Task: estimate the DFT-r2SCAN result for CuSc3O6 [Ia-3].
Answer: net magnetic moment 0.00 μB per atom

Q: What does DFT-r2SCAN give for Ga2O3 [Im-3m]?
A: The formation energy is -1.88 eV per atom.
In the lab, Ga2O3 (β, monoclinic, C2/m) shows a formation enthalpy of -1089.1 kJ/mol, or -2.2576 eV/atom.

Task: estimate the DFT-r2SCAN result for Mo2PdCu [P4/nmm].
Answer: net magnetic moment 0.00 μB per atom

Task: estimate the DFT-r2SCAN result for Ba3V4Ag3 [R3m].
Answer: formation energy 0.32 eV per atom

Q: What does DFT-r2SCAN give for the (102) surface of BaCuTeF [P4/nmm]?
A: The ionization potential is 3.22 eV.

Q: What does DFT-r2SCAN give for LaAu3C3 [P3m1]?
A: The volume is 17.6 Å³ per atom.

Q: What does r2SCAN+rVV10 give for a LiSbF6(01-12) slab [R-3]?
A: The surface energy is 0.26 J/m².

Q: What does r2SCAN+rVV10 give for Ga3Bi5 [Pmna]?
A: The net magnetic moment is 0.00 μB per atom.

Q: What does DFT-r2SCAN give for AlTi3O6 [P2/c]?
A: The energy above competing phases is 36 meV/atom and the states at Fermi level is 0.15 per eV per atom.

Q: What does r2SCAN+rVV10 give for MoPt3P5 [Pca2_1]?
A: The volume is 15.8 Å³ per atom.

Task: estimate the r2SCAN+D4 result for Bi2PoTeSe [P2/m] (remark: without spin-orbit coupling).
Answer: calculated band gap 0.38 eV

Q: What does PET-MAD, harmonic, on a structure that the potential relaxed and DFT didn't give for Y2TaO5 [C2/m]?
A: The lowest optical phonon at Γ (negative if imaginary) by a learned potential is 111 cm⁻¹, the highest phonon at Γ without the LO shift by a learned potential is 745 cm⁻¹, the lowest phonon among the waves that double the cell (negative if imaginary) by a learned potential is 46 cm⁻¹, the most imaginary phonon (negative, or 0 if there is none) by a learned potential is 0 cm⁻¹, the top of the phonon spectrum by a learned potential is 745 cm⁻¹ and the mean phonon frequency by a learned potential is 333 cm⁻¹.

Task: estimate the DFT-r2SCAN result for Ti2Ga2N [R-3m].
Answer: volume 14.1 Å³ per atom

Q: What does DFT-r2SCAN give for Fe3CoB3 [Pnma]?
A: The formation energy is -0.21 eV per atom.

Task: estimate the DFT-r2SCAN result for Pd6Cu7 [P6_3/mmc].
Answer: net magnetic moment 0.00 μB per atom

Task: estimate the r2SCAN+rVV10 result for a Ni4Pd(100) slab [I4/m].
Answer: work function 4.70 eV